Calculated properties

GGA-PBE predicts that GaAl4As4P (I-4) (remark: doubtful: it includes the strain energy of another functional's geometry) has an alloy formation enthalpy from the I-4 parent compounds GaAl4As5 and GaAl4P5 of -0.619 meV/atom.